Simulation summary

Within LAK on r2SCAN geometries, a Zn atom (bonded to 5 O at 1.96 to 2.30 Å) in amorphous InGaZnO4 (cooled at 3 K/ps) (defect-free, quenched sample 5) (remark: such values missed their lab check; a learned potential made the glass; the sign means little, as η is near 1) is found to have a ⁶⁷Zn quadrupole coupling constant (C_Q) of 20.5 MHz.